We ran r²SCAN on the (11-20) surface plane of Sr$_{2}$CdO$_{3}$ (P-3m1) (10.6 Å thick layer) and found that its surface energy is 1.18 J/m².
We ran r²SCAN on a La$_\text{Zr}^{×}$ center in LaZrAs (P4/nmm) (24-atom supercell, referenced to the pure elements) and found that its formation energy is 0.89 eV.